| formula | method | remark | result |
|---|---|---|---|
| amorphous Nb78Ge22 | r²SCAN | a learned potential made the glass; this method failed its lab check | total thermal conductivity (T = 600 K) 10.5 W/mK |
| a-B-N (27 at.% N, balance B, mass density 2.450 g cm⁻³) | r²SCAN+rVV10 | a learned potential made the glass; this method failed its lab check; its conductivities tend to be low | Allen-Feldman thermal conductivity at 300 K 1.73 W/mK; thermal diffusivity κ/(ρc) at 300 K 0.722 mm²/s |